## Ga atom at the [1-210]-axis symmetric tilt grain boundary on the (10-12) plane of hcp Ru, one solute per 0.69 nm² of boundary area
r2SCAN results
remark: only its sign was checked against measurements
free-surface minus interface segregation energy per solute atom (Rice-Wang, negative = embrittling), with the most stable site on either fracture surface: -1.16 eV
segregation-induced change in ideal work of fracture per unit area, solute at its most stable site on either fracture surface: -0.27 J m⁻²

## interstitial C at the metastable form of the coincidence interface of Si-terminated NiSi2(111) with N-terminated TiN(111), areal solute density 1/0.88 nm⁻², commensurate 7:12 surface cells, θ = 10.9°, ε(TiN) = -2.8%, -2.8%
PBEsol results
remark: the same calculation in r2SCAN missed its lab check; an idealized interface, with no sites tried inside the TiN; the clean interface may be only metastable; the fracture surfaces are metastable; the conductor would break within itself first
Δ(2γ_int) per solute atom in the Rice-Wang model, solute on the NiSi2 fracture surface (negative = embrittling): 0.44 eV

## interstitial B at the coincidence interface of tetragonal MoSi2(110) with β-Si3N4(0001), areal solute density 1/0.53 nm⁻², commensurate 3:1 surface cells, θ = 29.9°, ε(Si3N4) = 3.1%, 2.8%
RPBE results
remark: the same calculation in r2SCAN missed its lab check; an idealized interface, with no sites tried inside the Si3N4; the fracture surfaces are metastable; holds only for this coverage, as the guest rebuilds the face; includes a transfer of charge that parted faces wouldn't have
Δ(2γ_int) per solute atom in the Rice-Wang model, solute on the Si3N4 fracture surface (negative = embrittling): -0.27 eV

## In solute at the Σ19 (116)/[1-10] symmetrical tilt grain boundary of bcc Mo, one solute per 0.61 nm² of boundary area
PBEsol results
remark: only its sign in r2SCAN was checked against measurements
free-surface minus interface segregation energy per solute atom (Rice-Wang, negative = embrittling), with the most stable site on either fracture surface: -1.51 eV